At the PET-OMAD-S (machine-learned potential) level, a neutral Ge vacancy in CaGeN (P4/nmm, no. 129) (vs. pure elements, 24 atoms/cell) shows a formation energy of 2.0 eV. According to optB86b-vdW, neutral antisite La on the Au sublattice (site 1 of 3) in La₂Au₄GaSi₃ (P4̄m2, no. 115) (vs. pure elements, 30 atoms/cell) (remark: doubtful: it includes the strain energy of another functional's geometry) has a formation energy of 1.5 eV. At the r²SCAN level, a neutral native C interstitial in CsRbPtC₂ (P3m1, no. 156) (vs. pure elements, 30 atoms/cell) (remark: doubtful) shows a formation energy of 2.7 eV. At the rVV10 level, a neutral native B interstitial in r-BN (in the boron-rich limit, using a cell of 50 atoms) shows a formation energy of 6.6 eV.